First-principles data

With PBEsol, we obtain for Y-doped antipolar orthorhombic Pbca ZrO2 with 18.8% Y on the cation sites and 4.69% charge-compensating O vacancies on the O sites (cell and ions relaxed to zero stress, single Zr26Y6O61 SQS cell) (remark: the antipolar phase is strongly distorted; a more distorted form of the stress-free antipolar phase is lower) a min(a_pc, b_pc, c_pc) of 5.089 angstrom, an intermediate pseudocubic lattice parameter of 5.146 angstrom and a max(a_pc, b_pc, c_pc) of 5.240 angstrom.
With r2SCAN, we obtain for polar orthorhombic (Pca21) ZrO2 with Mg on 3.12% of the cation sites and compensating vacancies on 1.56% of the O sites (ε_xx = ε_yy = -1% referred to the polar phase's (001) plane, this phase's own lowest-energy orientation, one SQS realization, Zr31MgO63) (remark: not checked against measurements) a min(a_pc, b_pc, c_pc) of 5.019 angstrom, an intermediate pseudocubic lattice parameter of 5.139 angstrom and a max(a_pc, b_pc, c_pc) of 5.224 angstrom.
Calculations on antipolar Pbca Hf0.5Zr0.5O2 co-doped with 3.12% Al and 3.12% Ga on the cation sublattice and charge-compensated by 1.56% vacancies on the O sublattice (cell and ions relaxed to zero stress, single Hf15Zr15AlGaO63 SQS cell) with r2SCAN (remark: not checked against measurements) yield a min(a_pc, b_pc, c_pc) of 5.015 angstrom, an intermediate pseudocubic lattice parameter of 5.076 angstrom and a max(a_pc, b_pc, c_pc) of 5.225 angstrom.
Calculations on P21/c HfO2 with 12.5% Al on the cation sublattice, 3.12% compensating vacancies on the O sublattice and sequential dopant filling of adjacent (010) cation planes (indexed in the polar cell) (fully relaxed Hf28Al4O62 supercell) with HSE06 (remark: not checked against measurements) yield a min(a_pc, b_pc, c_pc) of 5.104 angstrom, an intermediate pseudocubic lattice parameter of 5.125 angstrom and a max(a_pc, b_pc, c_pc) of 5.299 angstrom.
Calculations on P21/c-phase Hf0.25Zr0.75O2 with an uncompensated oxygen-vacancy concentration of 3.12% of oxygen sites (cell and ions relaxed to zero stress, single Zr24Hf8O62 SQS cell) with LDA (remark: not checked against measurements) yield a min(a_pc, b_pc, c_pc) of 5.071 angstrom, an intermediate pseudocubic lattice parameter of 5.172 angstrom and a max(a_pc, b_pc, c_pc) of 5.222 angstrom.
Calculations on monoclinic (P21/c) ZrO2 with Ti on 12.5% of the cation sites (clamped to the polar phase's (001) plane at +2% biaxial strain, in its own lowest orientation, one quasi-random Zr28Ti4O64 cell) with LDA (remark: not checked against measurements) yield a min(a_pc, b_pc, c_pc) of 5.069 angstrom, an intermediate pseudocubic lattice parameter of 5.071 angstrom and a max(a_pc, b_pc, c_pc) of 5.289 angstrom.
With LDA, we obtain for antipolar orthorhombic (Pbca) ZrO2 with Ca on 3.12% of the cation sites and compensating vacancies on 1.56% of the O sites (clamped to the polar phase's (001) plane at -3% biaxial strain, in its own lowest orientation, one quasi-random Zr31CaO63 cell) (remark: not checked against measurements) a min(a_pc, b_pc, c_pc) of 4.869 angstrom, an intermediate pseudocubic lattice parameter of 5.058 angstrom and a max(a_pc, b_pc, c_pc) of 5.266 angstrom.
Calculations on Sc-doped, O-deficient tetragonal ZrO2 (P42/nmc) with Sc on 18.8% of cation sites and compensating vacancies on 4.69% of O sites (cell and ions relaxed to zero stress, single Zr26Sc6O61 SQS cell) with HSE06 (remark: not checked against measurements) yield a min(a_pc, b_pc, c_pc) of 5.071 angstrom, an intermediate pseudocubic lattice parameter of 5.074 angstrom and a max(a_pc, b_pc, c_pc) of 5.099 angstrom.
Calculations on monoclinic (P21/c) ZrO2 (clamped to the polar phase's (111) plane at +3% biaxial strain, in its own lowest orientation) with r2SCAN+rVV10 (remark: not checked against measurements) yield a min(a_pc, b_pc, c_pc) of 4.997 angstrom, an intermediate pseudocubic lattice parameter of 5.160 angstrom and a max(a_pc, b_pc, c_pc) of 5.363 angstrom.
With r2SCAN, we obtain for monoclinic (P21/c) Hf0.5Zr0.5O2 with Gd on 6.25% of the cation sites and compensating vacancies on 1.56% of the O sites (clamped to the polar phase's (001) plane at -2% biaxial strain, in its own lowest orientation, one quasi-random Hf15Zr15Gd2O63 cell) (remark: not checked against measurements) a min(a_pc, b_pc, c_pc) of 4.969 angstrom, an intermediate pseudocubic lattice parameter of 5.178 angstrom and a max(a_pc, b_pc, c_pc) of 5.421 angstrom.
Calculations on tetragonal (P42/nmc) Hf0.5Zr0.5O2 with Sb on 12.5% of the cation sites and compensating vacancies on 3.12% of the O sites (stress-free, one quasi-random Hf14Zr14Sb4O62 cell) with r2SCAN+rVV10 (remark: not checked against measurements; the tetragonal cell is distorted, and is tetragonal only on average) yield a min(a_pc, b_pc, c_pc) of 5.080 angstrom, an intermediate pseudocubic lattice parameter of 5.117 angstrom and a max(a_pc, b_pc, c_pc) of 5.235 angstrom.
Calculations on Ca-doped monoclinic HfO2 (P21/c) with Ca on 6.25% of cation sites and charge-compensating vacancies on 3.12% of O sites (ε_xx = ε_yy = -2% referred to the polar phase's (001) plane, this phase's own lowest-energy orientation, one SQS realization, Hf30Ca2O62) with r2SCAN (remark: not checked against measurements) yield a min(a_pc, b_pc, c_pc) of 4.933 angstrom, an intermediate pseudocubic lattice parameter of 5.152 angstrom and a max(a_pc, b_pc, c_pc) of 5.391 angstrom.
Calculations on Nd:HfO2 in the non-polar Pbcn phase, with Nd on 6.25% of cation sites and compensating V_O on 1.56% of O sites (cell and ions relaxed to zero stress, single Hf30Nd2O63 SQS cell) with PBEsol (remark: not checked against measurements) yield a min(a_pc, b_pc, c_pc) of 4.970 angstrom, an intermediate pseudocubic lattice parameter of 5.204 angstrom and a max(a_pc, b_pc, c_pc) of 5.652 angstrom.
Calculations on Al-doped, O-deficient tetragonal HfO2 (P42/nmc) with Al on 18.8% of cation sites and compensating vacancies on 4.69% of O sites (cell and ions relaxed to zero stress, single Hf26Al6O61 SQS cell) with HSE06 (remark: not checked against measurements; the tetragonal cell is distorted, and is tetragonal only on average) yield a min(a_pc, b_pc, c_pc) of 4.990 angstrom, an intermediate pseudocubic lattice parameter of 5.053 angstrom and a max(a_pc, b_pc, c_pc) of 5.159 angstrom.
With LDA, we obtain for P21/c Hf0.5Zr0.5O2 (ε_xx = ε_yy = -3% referred to the polar phase's (101) plane, this phase's own lowest-energy orientation, one SQS realization, Hf16Zr16O64) (remark: not checked against measurements; the monoclinic phase is strongly distorted) a min(a_pc, b_pc, c_pc) of 4.847 angstrom, an intermediate pseudocubic lattice parameter of 5.173 angstrom and a max(a_pc, b_pc, c_pc) of 5.413 angstrom.
Calculations on La-doped antipolar orthorhombic Pbca Hf0.5Zr0.5O2 with 6.25% La on the cation sites and 1.56% charge-compensating O vacancies on the O sites (ε_xx = ε_yy = -1% referred to the polar phase's (111) plane, this phase's own lowest-energy orientation, one SQS realization, Hf15Zr15La2O63) with PBEsol (remark: not checked against measurements) yield a min(a_pc, b_pc, c_pc) of 5.018 angstrom, an intermediate pseudocubic lattice parameter of 5.079 angstrom and a max(a_pc, b_pc, c_pc) of 5.244 angstrom.